First-principles data

Within r²SCAN, Ba2OTe in P4/nmm is found to have a density of 5.37 g/cm³, an energy above competing phases of -46 meV/atom and a cohesive energy of 4.78 eV/atom.

Within r²SCAN, Rb2NiF6 in Fm-3m is found to have a density of 3.84 g/cm³, an energy above competing phases of -119 meV/atom and a cohesive energy of 3.77 eV/atom.

CsCl-type TiZn was studied in r²SCAN, where its density equals 6.18 g/cm³, its energy above competing phases equals 33 meV/atom, its cohesive energy equals 3.31 eV/atom and its states at Fermi level equals 0.23 per eV per atom.

Within r²SCAN, B11 TiAu in P4/nmm is found to have a density of 12.08 g/cm³, an energy above competing phases of 6 meV/atom, a cohesive energy of 4.52 eV/atom and a states at Fermi level of 0.51 per eV per atom.